Computed values

DD-PBE0 on HSE06 geometries predicts that a substitutional nickel impurity at the gallium site (Ni_Ga) in wurtzite GaN (P63mc) (charge 0, spin 3/2, about C3v symmetry, nucleus: Ga with 4 N at 1.94 to 1.95 Å, 3.18 Å from the atom with the most spin, mean of 6 alike) (remark: the isotropic part lacks core polarization) has an A_iso(⁶⁹Ga) of -1.95 MHz and a ⁶⁹Ga anisotropic hyperfine parameter b (A∥ = a + 2b) of 0.94 MHz.

DD-PBE0 on HSE06 geometries predicts that C on O's site next to C on O's site in beta-Ga2O3 (C2/m) (charge -1, spin 1/2, on the O site with 3 Ga at a mean 1.87 Å and the O site with 3 Ga at a mean 1.87 Å, about C2h symmetry, nucleus: Ga with 3 O at 1.85 to 1.87 Å and 1 C at 1.99 Å, 1.99 Å from the atom with the most spin, mean of 4 alike) (remark: the isotropic part lacks core polarization) has an A_iso(⁶⁹Ga) of 533 MHz and a ⁶⁹Ga anisotropic hyperfine parameter b (A∥ = a + 2b) of 29.3 MHz.